First-principles data

r²SCAN, from the Fermi surface predicts that tetragonal LiNiRuGe (P42/mmc) has an average Drude plasma frequency of 5.07 eV.
r²SCAN+rVV10, from the Fermi surface gives rhombohedral Zr5Sn2C3 (R-3m) an average Drude plasma frequency of 4.38 eV.